Computed values

[rev-vdW-DF2//r²SCAN+rVV10] OH-terminated a-SiO2, 4.1 OH/nm², etch step (*O)2SiF(OH) + HF(g) + HF(g) → (*O)2SiF2 + HF(g) + H2O(g) (HF replacing OH, with a second HF as the proton's relay), 1.45 nm² cell, Si site starting with one 1.59 Å bond to F and 1.59, 1.61 and 1.63 Å bonds to O (remark: not checked against measurements; one patch of a glass that a learned potential made; one site of one small amorphous model; the reference surface relaxed to a lower form; the surface is metastable, as it has a lower form): co-adsorption energy of both molecules before reaction (negative if bound) = -1.00 eV, reaction energy (from the separated reactants to the separated products) = -0.17 eV, reaction energy (from the separated reactants to the adsorbed products, before desorption) = -1.06 eV, desorption energy of both gaseous products = 0.88 eV
[HSE06-D3(BJ)//r²SCAN+rVV10] OH-terminated a-InGaZnO4, 6.9 OH/nm², etch step *In + *OH + HF(g) + H2O(g) → *In-F + H2O(g) + H2O(g) (HF turning OH into H2O, with H2O as the proton's relay, with its F going to In), 1.16 nm^2 surface supercell (remark: not checked against measurements; one patch of a glass that a learned potential made; the surface is metastable, as it has a lower form): co-adsorption energy of both molecules before reaction (negative if bound) = -1.71 eV, reaction energy (from the separated reactants to the separated products) = -0.45 eV, reaction energy (from the separated reactants to the adsorbed products, before desorption) = -1.63 eV, desorption energy of both gaseous products = 1.18 eV
[rev-vdW-DF2//r²SCAN+rVV10] β-Si3N4(0001) (NH2: 6.0 nm⁻², NH: 6.0 nm⁻²), etch step (*N)2(*NH)Sn(NH2) + HF(g) + H2O(g) → (*N)2(*NH)SnF + H2O(g) + NH3(g) (HF replacing NH2, with H2O as the proton's relay; Sn in place of the reacting Si atom), supercell cross-section 1.50 nm² (remark: not checked against measurements): co-adsorption energy of both molecules before reaction (negative if bound) = -1.33 eV, reaction energy (from the separated reactants to the separated products) = -0.63 eV, reaction energy (from the separated reactants to the adsorbed products, before desorption) = -1.48 eV, desorption energy of both gaseous products = 0.86 eV
[rev-vdW-DF2//r²SCAN+rVV10] OH,H-co-terminated Si(100)-(2×1), one OH and one H per dimer, with same-side placement of every OH in the row, etch step (*Si)2(*SiH)Si(OH) + HF(g) + H2O(g) → (*Si)(*SiH)SiF(OH) + *SiH + H2O(g) (HF breaking the Si-Si back bond, with H2O as the proton's relay), 1.18 nm^2 surface supercell (remark: not checked against measurements): co-adsorption energy of both molecules before reaction (negative if bound) = -1.39 eV, reaction energy (from the separated reactants to the separated products) = -0.87 eV, reaction energy (from the separated reactants to the adsorbed products, before desorption) = -1.36 eV, desorption energy of the gaseous product = 0.49 eV
[ωB97M-V//r²SCAN+rVV10] Si0.5Ge0.5(100)-(2×1), with one H on each dimer atom, etch step (*Si)2(*SiH)GeF + HF(g) + H2O(g) → (*Si)2GeF2 + *SiH2 + H2O(g) (HF breaking the Ge-Si dimer bond, with H2O as the proton's relay), 1.22 nm² cell, Ge site starting with one 1.76 Å bond to F and 2.40, 2.41 and 2.45 Å bonds to Si (remark: not checked against measurements; one random arrangement of the alloy): co-adsorption energy of both molecules before reaction (negative if bound) = -0.92 eV, reaction energy (from the separated reactants to the separated products) = -0.80 eV, reaction energy (from the separated reactants to the adsorbed products, before desorption) = -1.11 eV, desorption energy of the gaseous product = 0.31 eV
[ωB97M-V//r²SCAN+rVV10] fluorinated rutile TiO2(110), with 5.2 terminal F and 5.2 bridging F per nm², etch step *TiF2 + *O + HF(g) + HF(g) → *TiF2-F + *O-H + HF(g) (HF splitting its H-F bond over TiF2 and O, with a second HF as the proton's relay), at a site where one Ti atom starts bonded to O at 1.86, O at 1.90, O at 1.90, O at 2.02, F at 1.97, F at 1.97 Å, 1.15 nm² cell (remark: not checked against measurements; sensitive to the slab's thickness; the surface is metastable, as it has a lower form): co-adsorption energy of both molecules before reaction (negative if bound) = -0.59 eV, reaction energy (from the separated reactants to the separated products) = 0.55 eV, reaction energy (from the separated reactants to the adsorbed products, before desorption) = 0.22 eV
[HSE06-D3(BJ)//r²SCAN+rVV10] GaN(0001), with three Cl for every four top Ga atoms, etch step *GaCl2 + *N + HF(g) + H2O(g) → *GaCl2-F + *N-H + H2O(g) (HF splitting its H-F bond over GaCl2 and N, with H2O as the proton's relay), 1.05 nm^2 surface supercell (remark: not checked against measurements; other bonds change too; the polar slab has an unscreened field): co-adsorption energy of both molecules before reaction (negative if bound) = -1.51 eV
[HSE06-D3(BJ)//r²SCAN+rVV10] amorphous Si2N2O with 1.7 NH2, 3.4 OH and 3.4 NH per nm², etch step (*NH)2(*O)SiF + HF(g) + H2O(g) → (*NH)(*O)SiF2 + *NH2 + H2O(g) (HF breaking the Si-N back bond, with H2O as the proton's relay), at the Si that starts bonded to F at 1.59, O at 1.64, N at 1.69 and N at 1.71 Å, whose 1.71 Å bond breaks, 1.18 nm² cell (remark: not checked against measurements; one patch of a glass that a learned potential made; one site of one small amorphous model; the surface is metastable, as it has a lower form): co-adsorption energy of both molecules before reaction (negative if bound) = -1.15 eV